Computed values

With r²SCAN on HSE06 geometries, we obtain for the (Ga_Al–Li_Al) defect complex in AlN (charge +1, spin 3/2, about Cs symmetry, nucleus: N with 3 Al at 1.89 to 1.92 Å and 1 Li at 2.09 Å, with the most spin, mean of 2 alike) a ¹⁴N nuclear quadrupole coupling constant of 4.90 MHz and a N↑ − N↓ in the atom's Voronoi cell of 0.665 electrons.
Calculations on B_N in c-BN (charge +3, spin 1/2, about C1 symmetry, nucleus: N with 4 B at 1.55 to 1.58 Å, 2.02 Å from the atom with the most spin) with r²SCAN on HSE06 geometries (remark: this charge is never the stable one) yield a ¹⁴N nuclear quadrupole coupling constant of 0.80 MHz and a N↑ − N↓ in the atom's Voronoi cell of 0.107 electrons.